substitutional gallium (Ga_Hf) near the interface in an amorphous HfO$_{2}$-on-InGaZn$_{4}$O$_{7}$ stack, both layers amorphous, 0.7 Å into the amorphous HfO2 from interface 1, at a site bonded to 5 O
functional: HISS
remark: one site in one model; the same calculation in HSE06 missed its lab check
thermodynamic transition level ε(+1/-1) relative to the valence band maximum of amorphous InGaZn$_{4}$O$_{7}$: 1.78 eV

interstitial-type O defect near the boundary of non-crystalline Al$_{2}$O$_{3}$ on non-crystalline InGaZn$_{4}$O$_{7}$, 7.0 Å into the amorphous InGaZn4O7 from interface 2, bonded to 1 In + 3 Zn at charge +2, bonded to 1 Ga + 2 In + 1 Zn at charge -2
functional: HISS
remark: one site in one model; the defect moves or rebonds away from this site; not converged with the cell's size; the same calculation in HSE06 missed its lab check
thermodynamic transition level ε(0/-2) relative to the valence band maximum of amorphous InGaZn$_{4}$O$_{7}$: 1.94 eV